Calculated properties

Pd3AuZn4 (P4/mmm), (110) surface, 4.1 Å film / PET-OMat-S (machine-learned potential) / surface formation energy: 1.1 J/m²
(101)-oriented tetragonal Ta4FeZn surface (P4/mcc), slab thickness = 7.8 Å / HSE12 (remark: doubtful: it includes the strain energy of another functional's geometry) / surface formation energy: 2.7 J/m²
(010)-oriented orthorhombic UCdO4 surface (Cmmm), slab thickness = 7.1 Å / HSE06 / surface formation energy: 0.3 J/m²
HfMoGe (Pnma), (100) surface, 10.4 Å film / r2SCAN+SOC (remark: doubtful: it includes the strain energy of another functional's geometry) / surface formation energy: 2.9 J/m²
orthorhombic potassium cuprate(III) (Cmcm), (100) face, slab thickness = 4.5 Å / r2SCAN+D3(BJ)-ATM / surface formation energy: 0.3 J/m²
LaNi2Al5 (Immm), (010) surface, 10.5 Å film / HSE06 (remark: doubtful: it includes the strain energy of another functional's geometry) / surface formation energy: 1.7 J/m²
(010)-oriented monoclinic K2Li2HfSe4 surface (C2/m), slab thickness = 6.0 Å / r2SCAN+rVV10+SOC (remark: doubtful: it includes the strain energy of another functional's geometry) / surface formation energy: 0.7 J/m²
(001)-oriented orthorhombic SrLaAu3 surface (Cmcm), slab thickness = 4.6 Å / WC (remark: doubtful: it includes the strain energy of another functional's geometry) / surface formation energy: 1.1 J/m²
(100)-oriented tetragonal CaCo2P2 surface (P4/nmm), slab thickness = 15.4 Å / SevenNet-l3i5 (machine-learned potential) / surface formation energy: 1.1 J/m²
(110)-oriented monoclinic Ba3Ga4Si2 surface (C2/m), slab thickness = 16.2 Å / r²SCAN / surface formation energy: 0.8 J/m²
(100)-oriented tetragonal Au2Sn surface (I4/mmm), slab thickness = 13.0 Å / PET-OMAD-S (machine-learned potential) / surface formation energy: 0.8 J/m²
(11-20)-oriented trigonal CaAg2S2 surface (P-3m1), slab thickness = 6.2 Å / HISS (remark: doubtful: it includes the strain energy of another functional's geometry) / surface formation energy: 0.7 J/m²
(110)-oriented B2 ErZn surface, slab thickness = 5.0 Å / MACE-MPA-0 (machine-learned potential) / surface formation energy: 1.0 J/m²
LaIr4Ge6 (I-42m), (001) surface, 8.9 Å film / r2SCAN+SOC / surface formation energy: 1.2 J/m²
(100)-oriented orthorhombic Ir3Co surface (Imm2), slab thickness = 5.4 Å / HSE12s (remark: doubtful: it includes the strain energy of another functional's geometry) / surface formation energy: 3.0 J/m²
(100)-oriented tetragonal Nb8Sn surface (I4/mmm), slab thickness = 9.8 Å / WC (remark: doubtful: it includes the strain energy of another functional's geometry) / surface formation energy: 2.7 J/m²
(11-20)-oriented hexagonal Ti2PtCuAl2 surface (P-6m2), slab thickness = 8.7 Å / PBEsol / surface formation energy: 1.9 J/m²
(11-20)-oriented rhombohedral CoNi3Cu3 surface (R3m), slab thickness = 3.7 Å / r²SCAN / surface formation energy: 2.2 J/m²
Sc3RhGa3Si2 (P-62m), (10-10) surface, 22.6 Å film / PET-OMat-S (machine-learned potential) / surface formation energy: 1.3 J/m²
(11-20)-oriented hexagonal SrPtZn surface (P-6m2), slab thickness = 6.5 Å / r²SCAN / surface formation energy: 1.0 J/m²
Cd3Hg2Se5 (R3m), (11-20) surface, 8.6 Å film / AM05 (remark: doubtful: it includes the strain energy of another functional's geometry) / surface formation energy: 0.3 J/m²
(101)-oriented tetragonal ZrRh5Al4 surface (P4/mmm), slab thickness = 8.7 Å / SevenNet-0 (machine-learned potential) / surface formation energy: 2.2 J/m²
(100)-oriented tetragonal MgY2Ga2 surface (P4/mbm), slab thickness = 7.3 Å / HSE06 (remark: doubtful: it includes the strain energy of another functional's geometry) / surface formation energy: 1.4 J/m²
(100)-oriented tetragonal LaZr2Ga2 surface (I4/mmm), slab thickness = 8.5 Å / HSE06 (remark: doubtful: it includes the strain energy of another functional's geometry) / surface formation energy: 1.5 J/m²
MnSi2 (I4/mmm), (001) surface, 3.7 Å film / LDA (VWN) (remark: doubtful: it includes the strain energy of another functional's geometry) / surface formation energy: 2.5 J/m²
(11-20)-oriented hexagonal PtNi2Cu3 surface (P-6m2), slab thickness = 7.7 Å / EAM (force field) / surface formation energy: 2.0 J/m²
Ir6Al2B (Fm-3m), (111) surface, 9.1 Å film / vdW-DF-cx (remark: doubtful: it includes the strain energy of another functional's geometry) / surface formation energy: 2.9 J/m²
(110)-oriented tetragonal Ir3PtGa4 surface (P4/mmm), slab thickness = 10.3 Å / r2SCAN+SOC (remark: doubtful: it includes the strain energy of another functional's geometry) / surface formation energy: 1.5 J/m²
(100)-oriented tetragonal ordered Ga0.4Al0.6Sb surface (I-4m2), slab thickness = 8.7 Å / PBEsol / surface formation energy: 0.6 J/m²
(110)-oriented tetragonal Hf2Pt3Pd surface (P4mm), slab thickness = 9.7 Å / PBEsol / surface formation energy: 1.6 J/m²
Ca3MnGa3Ge2 (P-62m), (10-10) surface, 12.0 Å film / HSE06 (remark: doubtful: it includes the strain energy of another functional's geometry) / surface formation energy: 1.0 J/m²
LaAlGe2 (Cmcm), (001) surface, 11.8 Å film / BEEF-vdW (remark: doubtful: it includes the strain energy of another functional's geometry) / surface formation energy: 0.6 J/m²